Calculated properties

r2SCAN-L gives Ta₂TiSi₃C₆ (space group P3m1, No. 156) a formation energy of -0.1 eV per atom.